{"compound": "In2O3 glass", "system": "reaction In-O + H2S → In-SH + H-O of one molecule with one In-O bond, attack at the In of one InO6 unit, 2.14 Å bond taken as typical, leaving O shared by 3 In at 100° and 118° to this bond", "method": "rev-vdW-DF2 on r²SCAN+rVV10 geometries", "remark": "the same calculation in r2SCAN+rVV10 missed its lab check on reaction energies; a learned potential made the glass; other bonds change too; the search is unsure in glasses with a metal; the molecule falls apart with no barrier; the attacked bond doesn't fully break", "reaction energy ΔE referenced to the isolated molecule and the bare glass, negative if favorable [eV]": 2.76}
{"compound": "germanium (100) surface in the 2×1 reconstruction with one bromine atom at each end of every dimer", "system": "etch step (*Ge)2(*GeBr)GeBr + HF(g) → (*Ge)2(*GeBr)GeF + HBr(g) (HF replacing Br), computational cell spanning 1.28 nm² in the surface plane", "method": "transition-state theory on HSE06-D3(BJ)//r²SCAN+rVV10 with a CCSD(T) cluster correction", "remark": "r2SCAN+rVV10 missed its lab check on barriers", "log₁₀ of the barrier-crossing rate (s⁻¹ per free site) from the gas phase at 25 °C and 1 Torr": -17.6, "log₁₀ of the barrier-crossing rate (s⁻¹ per free site) from the gas phase at 250 °C and 1 Torr": -8.8, "log₁₀ of the barrier-crossing rate (s⁻¹ per free site) from the gas phase at 600 °C and 1 Torr": -3.9, "base-10 logarithm of the first-order rate constant in s⁻¹ for reaction of the adsorbed reactant at 25 °C": -9.8}
{"compound": "amorphous ternary oxide containing gallium and zinc in a mole ratio of 5 to 1", "system": "Ga atom (bonded to 4 O; 3.97 Å from the defect) at an O vacancy holding one H (charge +1; as H on metal; the missing O was bonded to 3 Ga and 1 Zn; nearest metals Ga at 1.7 Å, Ga at 2.1 Å, Ga at 2.3 Å, Zn at 2.8 Å and Ga at 3.5 Å)", "method": "LAK on r²SCAN geometries", "remark": "such values missed their lab check; a learned potential made the glass", "⁷¹Ga quadrupole coupling C_Q (eQV_zz/h) [MHz]": 21.2}
{"compound": "zinc-blende ZnS", "space_group": "No. 216", "system": "germanium incorporated on the zinc sublattice, total magnetic moment 1 μB for q = +1 and 0 μB for q = 0", "method": "HSE06", "remark": "from an extrapolated curve; such barriers missed their lab check, and real ones can be far lower", "classical thermal barrier for electron capture from the 1D configuration-coordinate model, starting charge state +1 [eV]": 0.41}